crystal, symmetry, functional, remark, result
BaLa2PtTe5, P4/mbm, r2SCAN+rVV10 shifted to the HSE06 gap, -, "computed excess of the optical onset over the energy gap 0.64 eV; direct absorption onset at α = 10 μm⁻¹ 1.78 eV; linear absorption coefficient (direct transitions, 589 nm) 13 per μm; ideal solar cell efficiency for a 0.5 μm thick absorber with direct absorption only 13.4 %"
orthorhombic HfZr2In3, No. 65, DFT-r2SCAN, -, C_abs/V of a small sphere in water (400–700 nm) 14 μm²/μm³; C_abs/V of a small sphere in water (700–1350 nm) 6.8 μm²/μm³
orthorhombic Zr6CI14, No. 64, r2SCAN+rVV10, -, electron DOS effective mass 0.89 mₑ; conduction-band effective DOS at room temperature 2.1e+19 per cm³; energy separation to the next conduction band 0.08 eV; hole eff. mass 2.5 mₑ; DOS effective mass m*_DOS (holes) 2.5 mₑ; N_V (300 K) 1e+20 per cm³
Ca2V3O8, P63, r2SCAN+U, -, effective mass of holes in the a–b plane 6.1 mₑ
Ba2Rh2Sn, C2/c, DFT-r2SCAN, -, elastic tensor component C46 1.9 GPa
orthorhombic BaSr2Ni, No. 52, DFT-r2SCAN, -, ρ × λ (worst axis) 110 ×10⁻¹⁶ Ω m²
RbErCdBr6, P-31c, r2SCAN+rVV10, 4f levels left out, energy above the convex hull 26 meV atom⁻¹; ρ 4.33 g/cm3
cubic Cs4PtH6, No. 229, r2SCAN+rVV10, -, reflection dip wavelength λ_dip 540 nm; reflectivity at the bottom of the spectral dip 1 %
orthorhombic Mg2MnNi2, No. 71, DFT-r2SCAN, -, total magnetic moment per atom 0.8 μB/atom
orthorhombic AgAu3Sn2, No. 63, DFT-r2SCAN, -, C_abs/V of a small sphere in water (400–700 nm) 15 μm²/μm³; C_abs/V of a small sphere in water (700–1350 nm) 3.3 μm²/μm³
tetragonal Rb3YF6, No. 139, DFT-r2SCAN, -, electron effective mass m* 0.59 mₑ
KCrP2SeS6, C2, r2SCAN+rVV10, -, hole mass along an axis tilted 3° from [101] 1.7 mₑ; hole effective mass along the b axis 9.5 mₑ; hole mass along an axis tilted 21° from [10−1] 15 mₑ